* Nb3Fe5Co3Al (P3m1): r2SCAN plasma frequency 1.77 eV, rms band velocity at the Fermi level 1.26 ×10⁵ m/s, ρλ 21.9 ×10⁻¹⁶ Ω m², minimum plasma energy ħω_p 1.73 eV, plasma frequency along the direction where it is highest 1.78 eV, ρλ product along the best axis 21.4 ×10⁻¹⁶ Ω m²
* intermetallic Mo2Ir5Pd (Amm2): r2SCAN interband ε2 at 3 eV 38, interband ε2 at 5 eV 11
* intermetallic Y2Au3Zn4Ga (P-4m2): r2SCAN (remark: metallic, and in good metals electrons carry most of the heat) B/G 5.05, compressional wave velocity 3.63 km s⁻¹, transverse speed of sound 1.44 km s⁻¹, Debye velocity 1.63 km s⁻¹, Debye characteristic temperature 182 K, minimum lattice contribution to the thermal conductivity 0.51 W/(m K)
* intermetallic FePd4Cu (Cmmm): r2SCAN shear modulus μ 61.5 GPa, Young modulus 165 GPa, transverse contraction ratio 0.35, density ρ 10.8 g/cc, bulk modulus 179 GPa, A^U 1.3